DFT results

Within DFT (r2SCAN), HfRhCuIn (F-43m) is found to have an electrons per atom (filled shells, Hf 5d) of 3.0, a band centre from the Fermi level (filled shells, Hf 5d) of -2.71 eV, an electrons per atom (filled shells, Rh 4d) of 8.4, a band centre from the Fermi level (filled shells, Rh 4d) of -2.68 eV, an electrons per atom (filled shells, Cu 3d) of 9.7 and a band centre from the Fermi level (filled shells, Cu 3d) of -3.49 eV.

Hf2RuIn (P4/mmm) was studied in DFT (r2SCAN), where its electrons per atom (filled shells, In 5p) equals 2.4 and its band centre from the Fermi level (filled shells, In 5p) equals -3.08 eV.

Within DFT (r2SCAN), Ti2Pd9Sn (P4/mmm) is found to have an electrons per atom (filled shells, Sn 5p) of 2.5 and a band centre from the Fermi level (filled shells, Sn 5p) of -4.49 eV.

Within DFT (r2SCAN), Ba8Pd5Pt (I-4) is found to have an electrons per atom (filled shells, Ba 5p) of 6.0, a band centre from the Fermi level (filled shells, Ba 5p) of -14.05 eV, an electrons per atom (filled shells, Pd 4d) of 9.7, a band centre from the Fermi level (filled shells, Pd 4d) of -2.64 eV, an electrons per atom (filled shells, Pt 5d) of 9.5 and a band centre from the Fermi level (filled shells, Pt 5d) of -2.74 eV.

Ca5Ga2Sn5 (C2/m) was studied in DFT (r2SCAN), where its electrons per atom (filled shells, Sn 5p) equals 3.4 and its band centre from the Fermi level (filled shells, Sn 5p) equals -2.11 eV.

RuNb3(PO4)6 (R3) was studied in DFT (r2SCAN), where its electrons per atom (filled shells, Ru 4d) equals 6.1, its band centre from the valence band top (filled shells, Ru 4d) equals -2.36 eV, its electrons per atom (filled shells, Nb 4d) equals 2.5, its band centre from the valence band top (filled shells, Nb 4d) equals -7.15 eV, its electrons per atom (filled shells, P 3p) equals 1.0 and its band centre from the valence band top (filled shells, P 3p) equals -7.73 eV.

Within DFT (r2SCAN), ThPa3O8 (R-3m) is found to have an electrons per atom (filled shells, Pa 5f) of 1.7, a band centre from the Fermi level (filled shells, Pa 5f) of -2.96 eV, an electrons per atom (filled shells, O 2p) of 4.6 and a band centre from the Fermi level (filled shells, O 2p) of -6.16 eV.

Within DFT (r2SCAN), Rb2YIO6 (R-3m) is found to have an electrons per atom (filled shells, Rb 4p) of 5.9, a band centre from the valence band top (filled shells, Rb 4p) of -9.05 eV, an electrons per atom (filled shells, Y 4d) of 1.2, a band centre from the valence band top (filled shells, Y 4d) of -3.20 eV, an electrons per atom (filled shells, I 5p) of 1.4 and a band centre from the valence band top (filled shells, I 5p) of -6.08 eV.